Crystal  Symmetry  Method  Remark  Result  observed
Ni4Fe  I4/m  r2SCAN  -  maximum local magnetic moment 3.09 Bohr magnetons; net magnetization 1.26 T; absolute value of the spin polarization at EF 72 %; ferromagnetic stabilization energy relative to the lowest competing magnetic order 70 meV per magnetic atom  Ni0.8Fe0.2 (alloy, Fm-3m): saturation magnetisation = 1 T (Brillouin light scattering)
AlCo3Mn2  P-3m1  r2SCAN  the magnetic order is undecided  maximum local magnetic moment 2.91 Bohr magnetons; net magnetization 1.37 T; absolute value of the spin polarization at EF 86 %; ferromagnetic stabilization energy relative to the lowest competing magnetic order 1 meV per magnetic atom  -
CoTc3  P63/mmc  r2SCAN  the magnetic order is undecided  maximum local magnetic moment 0.93 Bohr magnetons; net magnetization 0.13 T; absolute value of the spin polarization at EF 44 %; ferromagnetic stabilization energy relative to the lowest competing magnetic order 1 meV per magnetic atom  -
FeTa2B2  P4/mbm  r2SCAN  -  maximum local magnetic moment 2.19 Bohr magnetons; net magnetization 0.00 T; absolute value of the spin polarization at EF 0.00 %; ferromagnetic stabilization energy relative to the lowest competing magnetic order -50 meV per magnetic atom  -
Fe9Ga  P4/mmm  r2SCAN  -  maximum local magnetic moment 2.85 Bohr magnetons; net magnetization 2.30 T; absolute value of the spin polarization at EF 48 %; ferromagnetic stabilization energy relative to the lowest competing magnetic order 9 meV per magnetic atom  -
Mn2RuAl  F-43m  r2SCAN  -  maximum local magnetic moment 3.66 Bohr magnetons; net magnetization 0.00 T; absolute value of the spin polarization at EF 0.00 %; ferromagnetic stabilization energy relative to the lowest competing magnetic order -189 meV per magnetic atom  -
TaCrO4  I41md  HSE06  the magnetic order is undecided  maximum local magnetic moment 2.46 Bohr magnetons; net magnetization 0.00 T; ferromagnetic stabilization energy relative to the lowest competing magnetic order -1 meV per magnetic atom  -
LiTm3In4  P4/mmm  r2SCAN  4f moments left out; the magnetic order is undecided  maximum local magnetic moment 0.18 Bohr magnetons; net magnetization 0.02 T; absolute value of the spin polarization at EF 18 %  -
PbAgF6  P-1  r2SCAN  -  maximum local magnetic moment 0.59 Bohr magnetons; net magnetization 0.00 T; ferromagnetic stabilization energy relative to the lowest competing magnetic order -3 meV per magnetic atom  -
Cu3Pt4Mn  R-3m  r2SCAN  -  maximum local magnetic moment 4.07 Bohr magnetons; net magnetization 0.00 T; absolute value of the spin polarization at EF 0.00 %; ferromagnetic stabilization energy relative to the lowest competing magnetic order -44 meV per magnetic atom  -
TlSr2IrO6  P-1  r2SCAN  -  maximum local magnetic moment 0.83 Bohr magnetons; net magnetization 0.00 T  -
V6O13  C2  HSE06  -  maximum local magnetic moment 0.71 Bohr magnetons; net magnetization 0.00 T; ferromagnetic stabilization energy relative to the lowest competing magnetic order -6 meV per magnetic atom  -